Calculated properties

| Crystal | Space group | Case | Method | Result |
|---|---|---|---|---|
| CuGaTe2 | - | (110) film, about 8 Å thick | DFT-PBEsol | computed band gap 0.84 eV |
| MgRu2Ge2 | No. 139 | Os substitutional on Ru, 1 out of 10 | DFT-r2SCAN | density of states within about 0.4 eV of the Fermi level 0.342 states/eV per atom |
| InAlSe2 | No. 140 | (100) face, film thickness 4.1 Å | HSE12 | computed smallest direct gap 0.630 eV |
| NaBGeO4 | No. 82 | - | DFT-PBEsol | energy of formation -2.08 eV per atom |
| V5S4 | No. 87 | (101) face, film thickness 5.9 Å | DFT-r2SCAN | density of states within about 0.2 eV of the Fermi level 0.609 states/eV per atom |
| Cu3AsSe4 | No. 215 | - | DFT-PBEsol | density of states within about 0.4 eV of the Fermi level 0.468 states/eV per atom |
| Zn4HfSnO8 | P2/m | neutral H interstitial, 28-atom cell, from the pure elements | DFT-r2SCAN | defect formation energy 0.79 eV |
| SiAsS | - | neutral As on the S site in a sheet, 36-atom supercell | DFT-r2SCAN | ionization potential 5.75 eV |